First-principles data

* Mn$_2$K$_2$Ge$_2$O$_7$ (space group P$\bar{3}$1m): PBE+U energy of formation -2.11 eV/atom
* Ni$_2$RuGe (space group Fm$\bar{3}$m): RPBE volume 12.9 Å³/atom